DFT results

amorphous phase of SrTiO₃, reaction Ti-O + H2 → Ti-H + H-O of one molecule with one Ti-O bond, at one 1.74 Å bond picked as typical, with the attacked Ti bonded to 5 O, and the leaving O to 1 Ti and 3 Sr at angles of 111°, 127° and 142° to the bond, before the molecule comes by r²SCAN+rVV10 (remark: a learned potential made the glass) → Bader charge on Ti at the site of attack 2.26 e, net atomic charge of the leaving O from Bader analysis -1.20 e